[HSE] Co3Zn2B2 (Cmmm), spins alternating (100) planes: net magnetic moment μ = 0.0 μ_B/atom
[EV93] CO2 (Pbcn), at 6 GPa (remark: doubtful): electron effective mass = 2.31 mₑ